Computed values

## amorphous Ru36Al24O40, melt-quenched
GGA-PBEsol results
remark: its elements have begun to separate, so it may depend on the cell's size; a learned potential made the glass
shortest Al–Al distance: 2.58 Å
shortest Al–Ru distance: 2.50 Å
shortest Al–O distance: 1.68 Å
shortest Ru–Ru distance: 2.26 Å
shortest Ru–O distance: 1.89 Å
shortest O–O distance: 2.35 Å

## Ni3Al in Pm-3m, random substitution of nickel by aluminum, defect concentration 16% on the Ni sublattice, 12.0 per 100 sites overall, FM starting configuration
GGA-PBEsol results
shortest Al–Al distance: 2.51 Å
shortest Al–Ni distance: 2.32 Å
shortest Ni–Ni distance: 2.40 Å